Simulation summary

formula & symmetry & system & method & result \\
\hline
HInO3Se & P-1 & - & GGA-PBEsol & formation energy -0.80 eV/atom \\
InAlSe3 & Cmc21 & - & r²SCAN+D3(BJ) & electron effective mass 0.21 m_e \\
orthorhombic Ag$_{2}$SnSe$_{2}$Te & Cmc2$_{1}$ & P = 1.5 GPa & HSE & volume 29.0 Å³/atom \\
monoclinic Ba$_{2}$MnB$_{2}$O$_{6}$ & C2/m & AFM, alternating (110) planes & LDA+U & largest spin moment on one atom 4.606 μB \\